Calculated properties

When LiYCl4 [I41/a] is calculated with r2SCANh, the formation energy is -2.46 eV per atom.
When Pr2Mn2O3Se2 [I4/mmm] is calculated with r²SCAN, the formation energy is -2.44 eV per atom.
When BaRh3Pb2 [P6/mmm] is calculated with r²SCAN, the formation energy is -0.31 eV per atom.
In experiments on CrS (monoclinic, C2/c), the formation enthalpy is -0.8066 eV/atom (298 K). We ran r2SCAN+rVV10 on CrS [Cccm] and found that its formation energy is -0.77 eV per atom.
When InPa(BO3)2 [R-3] is calculated with r²SCAN, the formation energy is -2.71 eV per atom.
We ran r2SCAN+rVV10 on Y2GeTe4 [R-3m] and found that its formation energy is -1.13 eV per atom.
We ran r2SCAN+rVV10 on CoMoTeO6 [P21212] and found that its formation energy is -1.60 eV per atom.
We ran r2SCAN+rVV10 on CsRh3S4 [P6/mmm] and found that its formation energy is -0.61 eV per atom.